formula, system, functional, remark, result
bare monoclinic HfO2(001), "surface Hf atom (bonded to 6 O, and to Cl of the adsorbate; 1.1 Å below the adsorbate-free surface's top heavy atom) beside reacted TiCl4 (split into Cl3Ti (on Hf and O) and Cl (on Hf)), coverage 0.95 per nm²", r2SCAN+rVV10, "the surface is metastable, as it has a lower form; other products may be lower", shortest bond length Hf-O 2.02 Å; longest bond length Hf-O 2.32 Å; bond length Hf-Cl (to the adsorbate) 2.66 Å
α-cristobalite SiO₂ (101) with silanol number α_OH = 4.9 nm⁻² (single silanols), "Hf atom (in ClH2HfO2; bonded to 2 O and Cl, and to 2 O of the surface) of the adsorbed product of the step O-HfCl2(OH)* + H2O → O-HfCl(OH)2* + HCl (earlier: HfCl4 binds at O-H and loses Cl as HCl, then H2O replaces the grafted group's Cl with OH, releasing HCl), coverage 0.61 per nm²", r2SCAN+rVV10, the product may have lower forms, shortest bond length Hf-O 1.89 Å; longest bond length Hf-O 2.00 Å; bond length Hf-Cl 2.41 Å; shortest bond length Hf-O (to the surface) 1.93 Å; longest bond length Hf-O (to the surface) 2.36 Å; height above the adsorbate-free surface's top heavy atom 1.2 Å